DFT results

Mg3Mn2HgS6 [P3m1, trigonal] / mTASK (remark: not the ground state) / largest spin moment on one atom: 4.611 μB
nickel niobate [C2/m, monoclinic] / PBEsol+SOC / largest spin moment on one atom: 1.579 μB / largest orbital moment on one atom, in size: 0.169 μB
V2SnPtS8 [P3m1, trigonal] / rVV10 / largest spin moment on one atom: 1.164 μB
AcCuSO6 [P312, trigonal] / r2SCAN / largest spin moment on one atom: 0.968 μB
Sr2Mn2OTe2F2 [I4/mmm, tetragonal], on the lattice of Sr2Mn2OSe2F2 / r2SCAN / largest spin moment on one atom: 4.044 μB
NaMnCl3 [R-3], +3% biaxial strain in the (11-20) plane / r2SCAN / largest spin moment on one atom: 4.574 μB / energy relative to the unstrained cell: 5.882 meV/atom / mean in-plane stress, positive in tension: 1.314 GPa
Sr2CrNbO6 [C2/m, monoclinic], +1% uniaxial strain along [010] / CAM-B3LYP (remark: not the ground state) / largest spin moment on one atom: 2.569 μB / energy relative to the unstrained cell: 1.049 meV/atom / uniaxial stress, positive in tension: 2.737 GPa
CaMnS2O8 [C2/m, monoclinic], on the lattice of CaCoS2O8 / r2SCAN / largest spin moment on one atom: 4.370 μB